According to r2SCAN, La3CuO3Se2 in P4/nmm has a calculated band gap of 2.03 eV.

According to HSE06, NbO(AsO4) in P4/n has a calculated band gap of 4.84 eV.

According to PBEsol, Zr3Ta3C in Fd-3m has a calculated band gap of 0.00 eV.

According to HSE06, 2H-CrS2 has a calculated band gap of 1.01 eV.

At the HSE06 level, Cs3(H2S)3(SeH)2Br in Cm shows a calculated band gap of 4.21 eV.

At the r²SCAN+rVV10 level, Sm3AlO6 in Cmc21 (remark: 4f levels left out) shows a calculated band gap of 4.82 eV.

At the HSE06 level, Cu2ZnTiS4 in I-4 shows a calculated band gap of 1.81 eV.

At the HSE06 level, K2Pt3Ge4 in I4/mmm shows a calculated band gap of 0.00 eV.

According to HSE06, FeTaO4 in P2/c has a calculated band gap of 3.65 eV.

According to r²SCAN+U, Sr7GdMn8Se8O48 in P1 has a calculated band gap of 1.03 eV.

According to HSE06, SrSnN2 in R-3m has a calculated band gap of 2.22 eV.

According to HSE06, columbite-type MgV2O6 has a calculated band gap of 3.56 eV.

At the GW (G0W0@r²SCAN) level, TlDyS2 in R-3m (start: r²SCAN) (remark: 4f levels left out) shows a calculated band gap of 2.56 eV.

At the r2SCAN level, CaYNi4Si4 in P4mm shows a calculated band gap of 0.00 eV.

According to r2SCAN, KCo2ThN2 in P42/mcm has a calculated band gap of 0.00 eV.

At the HSE06 level, PbBiAlTiO6 in R3m shows a calculated band gap of 3.84 eV.

At the r2SCAN level, AgGaSnF7 in Imma shows a calculated band gap of 0.00 eV.

At the HSE06 level, BaZnO2 in I-42d shows a calculated band gap of 3.94 eV.

At the DD-r²SCANH with spin-orbit coupling level, Si5As6O25 in R3 shows a calculated band gap of 6.97 eV.

At the r²SCAN0 level, Ca2Zr3O8 in C2/m shows a calculated band gap of 6.61 eV.

At the r2SCAN level, Sc3ON2 in Immm shows a calculated band gap of 0.00 eV.

According to HSE06, Mg30HgZnSe31 in Cm has a calculated band gap of 2.37 eV.

At the r2SCAN level, NaPdP2 in C2/c shows a calculated band gap of 0.86 eV.

At the HSE06 level, ordered Hg0.75Cd0.25S in I-42m shows a calculated band gap of 0.82 eV.